First-principles data

Crystal & Space group & Method & Result \\
\hline
FePd$_2$Pt & P2$_1$/m & DFT-r2SCAN & density of states at the Fermi level 0.56 per eV per atom \\
Sc$_3$Cu$_8$In & P3m1 & DFT-r2SCAN & formation energy per atom -0.25 eV per atom \\
Sr$_2$TiO$_3$F$_2$ & P4/nmm & DFT-r2SCAN & mean Bader basin volume V$_{Bader}$ of Sr 16.4 Å³; mean Bader basin volume V$_{Bader}$ of Ti 7.4 Å³; mean Bader basin volume V$_{Bader}$ of O 14.5 Å³; mean Bader basin volume V$_{Bader}$ of F 14.1 Å³ \\
MgPd$_3$Ga & Cmcm & DFT-r2SCAN & mean ε2 over 800–2500 nm (interband only, no Drude term) 23 \\
Ba$_3$Gd$_2$O$_7$ & I4/mmm & DFT-r2SCAN & imaginary part of the interband dielectric function at 0.5 eV 0.77; imaginary part of the interband dielectric function at 0.75 eV 20; imaginary part of the interband dielectric function at 1 eV 17; imaginary part of the interband dielectric function at 1.25 eV 4.8; imaginary part of the interband dielectric function at 1.5 eV 2.1; imaginary part of the interband dielectric function at 2 eV 0.66 \\
Ca$_2$CuAu$_6$ & P$\bar{3}$m1 & DFT-r2SCAN & σ$_{abs}$/V for a small spherical nanoparticle in water at λ = 400–700 nm 27 μm²/μm³; σ$_{abs}$/V for a small spherical nanoparticle in water at λ = 700–1350 nm 4.1 μm²/μm³ \\
NiPd$_4$Pt$_2$ & Cmmm & DFT-r2SCAN & Ni 3d projected DOS at the Fermi level (states/eV per Ni atom) 1.01; Pd 4d projected DOS at the Fermi level (states/eV per Pd atom) 0.85; Pt 5d projected DOS at the Fermi level (states/eV per Pt atom) 1.33 \\
Sc$_2$MgRh$_4$Al & P4/mmm & DFT-r2SCAN & lightness in the CIE L*a*b* color space 75; CIE a* 12; CIE b* 7; chroma C* 14 \\
CaAuScTe$_3$ & Cmcm & r²SCAN+rVV10 & energy separation between the two highest valence bands 0.01 eV \\
Zr$_3$Co$_8$Pt & R3m & DFT-r2SCAN & formation energy per atom -0.29 eV per atom \\
Ag$_5$Al$_2$ & C2/m & DFT-r2SCAN & mean net atomic charge of Ag from Bader analysis -0.40 e; mean net atomic charge of Al from Bader analysis 0.99 e \\
C8H13NO3S & P21 & r²SCAN+rVV10 & atomic volume 8.2 Å³ per atom \\